Computed values

Calculations on Mg2Ba2Sb3 (space group C2/m) with r²SCAN+rVV10 yield a band gap pressure coefficient of -14.9 meV/GPa, a calculated band gap volume deformation potential of 0.56 eV, a calculated logarithmic volume derivative of the minimum direct bandgap of 0.39 eV and a B of 37.9 GPa.
With r²SCAN+U, we obtain for Cr2PO4I (space group P2_1/c) a band gap pressure coefficient of -16.9 meV/GPa, a calculated band gap volume deformation potential of 1.40 eV, a calculated logarithmic volume derivative of the minimum direct bandgap of 1.29 eV, a normalized volume derivative of the magnetic moment, (V/M)(dM/dV) of 0.11 and a B of 83.0 GPa.